SSeW [R3m]
functional: PBE+D3(BJ)
lattice parameter along the a axis: 3.220 Å
lattice parameter c: 18.62 Å
D_calc: 8.784 g/cm3
⟨d_NN⟩: 2.453 Å
minimum distance from W to its nearest neighbors: 2.413 Å
longest W bond length in the first coordination shell: 2.532 Å

ordered PtS0.5Se1.5 [P2_1/m], -1.5% uniaxial strain parallel to [001]
functional: PBE+D3(BJ)
lattice parameter along the a axis: 4.858 Å
lattice parameter b: 7.470 Å
lattice parameter c: 6.350 Å
D_calc: 9.501 g/cm3
⟨d_NN⟩: 2.456 Å
minimum distance from Pt to its nearest neighbors: 2.399 Å

WMoP2I2 [P-6m2], at 2 GPa
functional: PBE+D3(BJ)
lattice parameter along the a axis: 3.299 Å
lattice parameter c: 12.09 Å
D_calc: 8.680 g/cm3
⟨d_NN⟩: 2.603 Å
minimum distance from Mo to its nearest neighbors: 2.421 Å
longest Mo bond length in the first coordination shell: 2.421 Å

NaMnO2 [P2/c], -0.8% biaxial strain in the (010) plane
functional: GGA-PBEsol
lattice parameter along the a axis: 2.810 Å
lattice parameter b: 6.321 Å
lattice parameter c: 5.495 Å
D_calc: 4.343 g/cm3
⟨d_NN⟩: 2.011 Å
minimum distance from Na to its nearest neighbors: 2.325 Å
measured: unstrained NaMnO2 (β, Pmmn): density 4.2 g/cm³

ordered Hf0.5Ti0.5Si [Pmmm]
functional: GGA-PBEsol
lattice parameter along the a axis: 3.744 Å
lattice parameter b: 3.843 Å
lattice parameter c: 4.320 Å
D_calc: 7.548 g/cm3
⟨d_NN⟩: 2.682 Å

wurtzite BAs [P63mc], +1% biaxial strain in the (0001) plane
functional: GGA-PBE
lattice parameter along the a axis: 3.423 Å
lattice parameter c: 5.601 Å
D_calc: 5.009 g/cm3
⟨d_NN⟩: 2.096 Å
minimum distance from B to its nearest neighbors: 2.096 Å
longest B bond length in the first coordination shell: 2.102 Å
measured: unstrained BAs (zincblende, F-43m): density 5.22 g/cm³ (300 K)

C2VZr [R-3m]
functional: GGA-PBE
lattice parameter along the a axis: 3.144 Å
lattice parameter c: 15.34 Å
D_calc: 6.306 g/cm3
⟨d_NN⟩: 2.184 Å
minimum distance from C to its nearest neighbors: 2.145 Å
longest C bond length in the first coordination shell: 2.300 Å

HfN2V [P4/mmm], moments aligned ferromagnetically
functional: GGA-PBEsol
lattice parameter along the a axis: 3.059 Å
lattice parameter c: 4.334 Å
D_calc: 10.54 g/cm3
⟨d_NN⟩: 2.163 Å